First-principles data

PbSn5Te6 (C2/m) was studied in r²SCAN (remark: doubtful: the gap is so narrow that the bands may be inverted), where its effective mass of electrons equals 0.12 m0.
beta-CuAlO2 was studied in HSE06, where its lattice parameter a equals 5.295 Å, its b-axis lattice constant equals 6.444 Å, its lattice constant c equals 5.210 Å, its density equals 4.578 g/cc and its mean nearest-neighbour distance equals 1.835 Å. Experiment gives CuAlO2 (rhombohedral, R-3m) a density of 5.104 g/cm³ (X-ray).
GaScIn2N4 (Cmmm) was studied in PBEsol, where its calculated E_g equals 0.9 eV.
Within HISS+SOC, Cu4SSeTe2 (P3m1) (+1% biaxial strain in the (10-10) plane) is found to have a calculated E_g of 0.0 eV.